{"formula": "gaseous Ti(OMe)4(SMe2)", "case": "name: (dimethyl sulfide)tetramethoxotitanium", "xc": "ωB97X-D3(BJ)", "Hirshfeld charge q(Ti) [e]": 0.57, "lowest Hirshfeld group charge among the methoxy ligands [e]": -0.20, "maximum Hirshfeld group charge q(OMe) of an individual methoxo ligand [e]": -0.17, "net Hirshfeld charge on the coordinated SMe₂ [e]": 0.20}